Simulation summary

[PET-OMat-S (machine-learned potential)] SrYAuSe3 (P2_1/m, monoclinic): minimum optical phonon frequency ω_min at the Γ point (imaginary modes negative) = 29.42 1/cm
[HISS] Ba3NF3 (P2_1/m, monoclinic), (010) face, t_film = 10.0 Å: EA = 0.9 eV
[HISS] MgAg2TiSe4 (I-4, tetragonal): calculated lowest direct bandgap = 2.779 eV
[r²SCAN] K2PbSSe (P-1, triclinic), neutral missing S atom, relative to the pure elements, supercell of 30 atoms: energy of formation = 2.5 eV
[r²SCAN] distrontium stannate (Pbam, orthorhombic), Sb incorporated on the Sn sublattice, 1/4 substitution: cell parameter a = 6.101 Å, unit-cell parameter b = 10.11 Å, lattice parameter c = 3.398 Å, average nearest-neighbor distance at the 6-coordinate dopant site = 2.146 Å, per-atom volume change ΔV/V_0 = 1.053 %
[TPSS] Y8CoAg2 (C2/m, monoclinic): calculated band gap E_g = 0.0 eV
[PBEsol] SrZn3 (C2/m, monoclinic), Al incorporated on the Zn sublattice (site 3 of 3), 1/27 substitution: electronic DOS in a window of about ±0.4 eV centered on the Fermi energy = 0.477 states/eV per atom
[optB86b-vdW] GaAl2P2Sb (Imm2), neutral Al vacancy (next to 4 P), 30-atom cell, from the pure elements (remark: doubtful: it includes the strain energy of another functional's geometry): energy of formation = 4.0 eV